With GGA-PBEsol, we obtain for L10 PdZn (space group P4/mmm, tetragonal) (remark: without LO-TO splitting) a top optical phonon of 215 cm⁻¹.